With r2SCAN meta-GGA, we obtain for Mg5PdPt4 (P4/mmm) an average atomic basin volume of magnesium from Bader analysis of 5.2 Å^3, an average atomic basin volume of palladium from Bader analysis of 24.8 Å^3 and an average atomic basin volume of platinum from Bader analysis of 26.0 Å^3.
With r2SCAN meta-GGA, we obtain for NiCoSi (Pnma) an average atomic basin volume of cobalt from Bader analysis of 10.5 Å^3, an average atomic basin volume of nickel from Bader analysis of 11.0 Å^3 and an average atomic basin volume of silicon from Bader analysis of 10.4 Å^3.
Calculations on Al₄In₂Y₃ (C2/m) with r2SCAN meta-GGA yield an average atomic basin volume of yttrium from Bader analysis of 17.2 Å^3, an average atomic basin volume of indium from Bader analysis of 31.9 Å^3 and an average atomic basin volume of aluminum from Bader analysis of 21.3 Å^3.
Calculations on C₈H₅KO₄ (Pca2₁) with r²SCAN+rVV10 yield an average atomic basin volume of potassium from Bader analysis of 20.1 Å^3, an average atomic basin volume of hydrogen from Bader analysis of 5.4 Å^3, an average atomic basin volume of carbon from Bader analysis of 9.3 Å^3 and an average atomic basin volume of oxygen from Bader analysis of 17.8 Å^3.
With r²SCAN+rVV10, we obtain for PtCa₄ (Cmce) an average atomic basin volume of calcium from Bader analysis of 29.4 Å^3 and an average atomic basin volume of platinum from Bader analysis of 63.2 Å^3.
With r²SCAN+U, we obtain for MnTi(BO3)2 (R-3) an average atomic basin volume of manganese from Bader analysis of 9.9 Å^3, an average atomic basin volume of titanium from Bader analysis of 6.8 Å^3, an average atomic basin volume of boron from Bader analysis of 1.5 Å^3 and an average atomic basin volume of oxygen from Bader analysis of 12.7 Å^3.
Calculations on Ga₃Pd₂RuSc₃ (P-62m) with r2SCAN meta-GGA yield an average atomic basin volume of scandium from Bader analysis of 10.8 Å^3, an average atomic basin volume of ruthenium from Bader analysis of 20.6 Å^3, an average atomic basin volume of palladium from Bader analysis of 23.1 Å^3 and an average atomic basin volume of gallium from Bader analysis of 17.4 Å^3.
With r2SCAN meta-GGA, we obtain for AlFe₆Ta₅ (Immm) an average atomic basin volume of tantalum from Bader analysis of 14.4 Å^3, an average atomic basin volume of iron from Bader analysis of 14.5 Å^3 and an average atomic basin volume of aluminum from Bader analysis of 8.3 Å^3.